Simulation summary

The initial uptake of (cyclopentadienyl)tris(dimethylamido)hafnium after the inhibitor trichloro(propyl)silane (100 Pa; a layer with a one-molecule gap in each cell wherever it stays) on clean copper (111) versus OH-terminated amorphous SiO2 (4.1 OH/nm²) (precursor at 10 Pa) was studied in transition-state theory on optB88-vdW//r²SCAN+rVV10 (no better than guessing on published processes) (remark: r2SCAN+rVV10 missed its lab check on sticking probabilities; first steps on ideal surfaces, not a film's selectivity; one patch of a glass that a learned potential made; the slab has a lower form; this approach missed its lab check on selectivity; uptake on Cu(111) may be too high), where its log10[uptake rate on Cu(111) / uptake rate on SiO2] at 150 °C equals -0.1, its log10[uptake rate on Cu(111) / uptake rate on SiO2] at 250 °C equals -0.8 and its log10[uptake rate on Cu(111) / uptake rate on SiO2] at 350 °C equals -1.6.